{"compound": "wurtzite indium antimonide", "system": "started as Cmc21", "method": "r²SCAN+rVV10", "energy relative to zinc blende [meV per atom]": 11.90}
{"compound": "6H-silicon carbide", "space_group": "P6_3mc", "system": "started as P63mc", "method": "MEAM (force field)", "energy relative to zinc blende [meV per atom]": 4.27}
{"compound": "wurtzite zinc selenide", "method": "Stillinger-Weber (force field)", "energy relative to zinc blende [meV per atom]": 0.00}
{"compound": "hexagonal cadmium telluride", "method": "DFT-PBEsol", "energy relative to zinc blende [meV per atom]": 4.02}
{"compound": "NaCl-type mercury sulfide", "method": "revPBE", "remark": "doubtful: it includes the strain energy of another functional's geometry", "energy relative to zinc blende [meV per atom]": 221.3}
{"compound": "wurtzite boron nitride", "method": "rVV10", "energy relative to zinc blende [meV per atom]": 19.66}
{"compound": "boron phosphide", "space_group": "P6_3/mmc", "method": "TPSS", "remark": "doubtful: it includes the strain energy of another functional's geometry", "energy relative to zinc blende [meV per atom]": 1225}
{"compound": "wurtzite CdSe", "space_group": "P63mc", "method": "DFT-r2SCAN", "energy relative to zinc blende [meV per atom]": -0.05}
{"compound": "rock-salt CdS", "space_group": "Fm-3m", "method": "DFT (LDA)", "remark": "doubtful: it includes the strain energy of another functional's geometry", "energy relative to zinc blende [meV per atom]": 70.37}
{"compound": "zinc sulfide", "space_group": "P6_3/mmc", "method": "PET-OMAD-S (machine-learned potential)", "energy relative to zinc blende [meV per atom]": 293.5}